Within MS0, V2Cr3 [I4/mmm] (+1% biaxial strain in the (110) plane, other dimensions held) is found to have a density of states within about 0.2 eV of the Fermi level of 0.679 states/eV per atom, an energy relative to the unstrained cell of 4.077 meV/atom and a mean in-plane stress, positive in tension of 5.111 GPa.
Within HSE12s, the Y-V-Pt compound Y2VPt3 [R-3m] is found to have a density of states within about 0.2 eV of the Fermi level of 0.400 states/eV per atom, a spin polarisation near the Fermi level of 41.76 % and a largest spin moment on one atom of 2.468 μB.